## Ti2Ru3Al (P4/mmm), +2.4% biaxial strain in the (001) plane
MS-B86bl results
volume: 15 Å³ per atom